compound  symmetry  functional  result
Nb4Ru5In  P4/mmm  r2SCAN  mean Bader charge (Nb) 1.19 e; mean Bader charge (Ru) -1.04 e; mean Bader charge (In) 0.44 e
C20H20Cl2N2O4  P-1  r2SCAN+rVV10  electron density of states mass 17 m_e; effective density of conduction states at 300 K 1.8e+21 per cm³; distance to the next conduction band 0.53 eV; hole mass 6.0 m_e; hole density of states mass 7.5 m_e; effective density of valence states at 300 K 5.2e+20 per cm³
K4CdF6  R-3c  r2SCAN  hole mass (in the ab plane) 13 m_e; hole mass (along c) 11 m_e
YScRuPt  F-43m  r2SCAN  calculated band gap with spin-orbit coupling 0.00 eV